Simulation summary

Crystal  Space group  Case  Theory  Remark  Result
Ca2Y3S6  C2/m, no. 12  N_S defect (site 2 of 2), 1-in-18 replacement  HSE  -  density of states within about 0.4 eV of the Fermi energy 0.174 states/eV per atom
BaMnGa2Ge  P2/m, no. 10  In_Ge defect, 1-in-6 replacement  GGA-PBEsol  -  density of states within about 0.4 eV of the Fermi energy 0.383 states/eV per atom
Re4FeSi3  I4/mcm, no. 140  -  GGA-PBEsol  -  density of states within about 0.4 eV of the Fermi energy 0.742 states/eV per atom; degree of spin polarisation around E_F -10.49 %; largest local spin magnetic moment μ_spin 1.319 μ_B
V2W3CN4  Amm2, no. 38  -  BEEF-vdW  -  density of states within about 0.4 eV of the Fermi energy 0.386 states/eV per atom
Ca2Zn7Al  P-4m2, no. 115  La_Ca defect, 1-in-8 replacement  HISS  -  density of states within about 0.4 eV of the Fermi energy 0.357 states/eV per atom
Pd7Te  Fm-3m, no. 225  V_Te^{×} defect, 32 atoms per supercell  r²SCAN  -  density of states within about 0.4 eV of the Fermi energy 1.274 states/eV per atom
MgNi5AsP  C2/c  -  DFT-LDA  -  density of states within about 0.4 eV of the Fermi energy 0.608 states/eV per atom
Sc4GaN3  P63/mmc, no. 194  W_Sc defect (3-fold site), 12.5% W substitution  r²SCAN+SOC  -  density of states within about 0.4 eV of the Fermi energy 0.284 states/eV per atom
δ-Pd2Al3  -  -  vdW-DF-cx  -  density of states within about 0.4 eV of the Fermi energy 0.240 states/eV per atom
Ba2GeBi5  I4mm, no. 107  -  GAM  -  density of states within about 0.4 eV of the Fermi energy 0.517 states/eV per atom
Ta7Ag  Im-3m, no. 229  -  SCAN  -  density of states within about 0.4 eV of the Fermi energy 0.960 states/eV per atom; alloy formation energy referenced to the Im-3m phases of tantalum and silver 106.0 meV/atom
W2MoVSe8  Pmm2  neutral W vacancy (site 2 of 2), 24-atom cell  HSE  doubtful: a missing or small moment may come from starting with too little spin, or none  density of states within about 0.4 eV of the Fermi energy 0.461 states/eV per atom